formula & method & remark & ΔE$_{r}$ (each adsorbed species calculated separately) [eV] \\
\hline
dissociation of adsorbed Al(C$_{2}$H$_{5}$)F$_{2}$ into Al(C$_{2}$H$_{5}$)F* and F* on Al-terminated ZrAl$_{3}$(110) (D0₂₃ structure) & rev-vdW-DF2 & this method puts whole depositions too far uphill & 0.24 \\